First-principles data

When Si2GeC (space group P-4m2) is calculated with GFN1-xTB (tight binding) (remark: doubtful: the cell and its end members may not have kept one structure), the energy of mixing from SiGe and SiC in the F-43m structure is 196.3 meV/atom.